First-principles data

According to r2SCAN, cubic calcium scandate (Fd-3m, No. 227) has a static dielectric constant ε_0 of 16.3.
According to r2SCAN, rhombohedral GaInNAs (R3m, No. 160) (biaxially strained by -2% in the (0001) plane) has a cell volume per atom of 18.5 Å³ per atom.
At the PBEsol level, tetragonal Mn2CdZnO4 (manganese cadmium zinc oxide) (I-42m, No. 121) (with the lattice vectors of Mg2CdZnO4) shows a net spin moment of 1.23 Bohr magnetons per atom.
At the r²SCAN+D3(BJ) level, trigonal Zr3S5Te (P3m1, No. 156) (at 1.5 gigapascals) shows a mean density of states in a window of roughly ±0.2 eV centred on E_F of 0.200 states/eV per atom.
At the r2SCAN level, tetragonal ordered Mg0.2Zn0.8Se (I-4m2, No. 119) shows a static dielectric constant ε_0 of 8.9.
At the PBEsol level, cubic Co-Ga compound CoGa (P213, No. 198) shows a lowest ω_opt(Γ) (< 0 if imaginary) of 103.9 cm⁻¹.
At the PBEsol level, tetragonal Y3Sc2In2N7 (yttrium scandium indium nitride) (I4/mmm, No. 139) shows a cell volume per atom of 13.0 Å³ per atom.
At the GLLB-SC level, monoclinic BeZnS2 (beryllium zinc sulfide) (Cm, No. 8) shows a direction-averaged hole mass m_h (harmonic mean) of 0.530 mₑ.